| Compound | System | Functional | Remark | Result |
|---|---|---|---|---|
| zinc-blende CdTe | Ru_Cd center, charge +2, atom: Cd with 4 Te at 2.81 to 2.97 Å, 4.6 Å from the defect | PBEsol ΔSCF on r²SCAN geometries | such values missed their lab check, which had only other elements | change in cadmium 3d binding energy from its perfect-crystal value 0.42 eV |
| zinc-blende GaP | Cd_Ga–S_P, charge 0, atom: Cd with 3 P at 2.48 Å and 1 S at 2.61 Å, part of the defect | HSE06 ΔSCF on r²SCAN geometries | such values missed their lab check, which had only other elements; one k-point can split like atoms by about 0.3 eV | Cd 3d BE shift referenced to the cadmium-on-gallium defect with charge -1 0.61 eV |